Sc2ZrFeCu2Al3 (space group No. 38) by r²SCAN => magnetic moment per atom 0.00 μB per atom
RbBaUI6 (space group No. 163) by r2SCAN+U => magnetic moment per atom 0.33 μB per atom